Computed values

Si(001) with an overlayer of SiO₂ (model 3), Si atom (bonded to 2 O at 1.64 to 1.65 Å and 2 Si at 2.32 to 2.34 Å; 0.7 Å from the defect's centre; 0.9 Å into the Si from the interface) at a regular Si-Si bond with added H (charge 0; spin moment 1 μB; 0.5 Å into the Si from the interface) in a stack by PBEsol ΔSCF on HSE06 geometries (remark: atoms' shifts narrowly missed their lab check; one small model of the interface; the mean of any spin-split line; the passivant doesn't stay bonded at the defect; the named bond stays whole, and another breaks; the frozen core made Si's shifts 12% too large in test molecules) -> Si 2p binding energy shift with respect to the average in the interior of defect-free silicon 1.57 eV
silicon-I, substitutional osmium, charge 0, atom: Si with 1 Os at 2.32 Å and 3 Si at 2.37 Å, 2.3 Å from the defect by r2SCAN ΔSCF (remark: such values missed their lab check; one k-point can split like atoms by about 0.3 eV; the frozen core may make Si's shifts 10 to 20% too large) -> Si 2p core-level binding energy shift from the defect-free crystal -0.20 eV, initial-state contribution to the Si 2p core-level shift relative to the perfect crystal -0.18 eV, core-hole screening component of the silicon 2p XPS chemical shift vs. the defect-free crystal -0.02 eV
nitrided SiO2 on 4H-SiC(11-20), Si atom (bonded to 1 N at 1.89 Å and 2 C at 2.05 to 2.08 Å; 0.0 Å from the defect's centre; 0.4 Å into the 4H-SiC from the interface) at a Si dangling bond (backed by two C and one N) (charge -1; 0.4 Å into the 4H-SiC from the interface) in a stack by PBEsol ΔSCF on HSE06 geometries (remark: atoms' shifts narrowly missed their lab check; one small model of the interface; the frozen core made Si's shifts 12% too large in test molecules) -> defect-induced shift in the Si 2p binding energy of the same atom -1.83 eV, contribution of initial-state effects to the silicon 2p XPS shift compared with the same atom without the defect -1.59 eV, screening part of the defect-induced Si 2p core-level shift (same atom, with vs. without the defect) -0.24 eV